NiPt4Sc (space group Cmmm, no. 65) by vdW-DF-cx → theoretical bandgap energy 0.0 eV
anti-ReO3 Cu3N, substitutional Cr on the Cu site (Cr_Cu), 8.33% Cr-doped by SCAN → total magnetic moment per cell 4.952 μB
TaCu3Zn2 (space group P4/mmm), Ti substituting for Ta, 1 in 4 by DFT (r2SCAN) → a 2.813 Å, c-axis lattice parameter 9.975 Å, avg. dopant–NN distance (12 neighbors) 2.746 Å, ΔV_atom/V_atom -0.420 %
orthorhombic LaYO3 (space group Pnma), (001) surface, 11.7 Å film by DFT-PBEsol → surface formation energy 1.1 J m-2
YRuGa5 (space group P4/mmm) by DFT (r2SCAN) → a 4.281 Å, c-axis lattice parameter 6.877 Å
AuCa6Zn5 (space group C2/m, no. 12) by DFT-PBEsol → mean density of states in a window of roughly ±0.4 eV centred on EF 0.662 states/eV per atom
BaSr (10-10) (space group P-3m1, no. 164), 14.7 Å thick by MS0 → mean density of states in a window of roughly ±0.2 eV centred on EF 1.703 states/eV per atom
Cs2H4Pt (100) (space group P4_2/mnm, no. 136), 15.2 Å thick by DFT-PBEsol → theoretical bandgap energy 3.1 eV
Fe8Sn (space group I4/mmm), (001) surface, 7.1 Å film by hybrid DFT (HSE06) → mean density of states in a window of roughly ±0.2 eV centred on EF 0.293 states/eV per atom, spin polarization P close to the Fermi level -20.80 %, largest on-site spin moment 3.215 μB
Sc5Si3 (space group P6_3/mcm, no. 193) by DFT-PBEsol → mean density of states in a window of roughly ±0.4 eV centred on EF 0.698 states/eV per atom
AgBa2O3 (space group Immm, no. 71), substitutional C on the O site (C_O) (next to 2 Ag), 1 in every 15 substituted by DFT (r2SCAN) → mean density of states in a window of roughly ±0.4 eV centred on EF 0.247 states/eV per atom
Cd8Se3Te5 (space group Cm), neutral Cd vacancy (site 4 of 5), 32-atom cell by PBEsol+D3 (remark: doubtful: the moment doesn't fit the electron count, so bands are partly filled on this k-mesh) → total magnetic moment per cell 0.744 μB, largest on-site spin moment 0.294 μB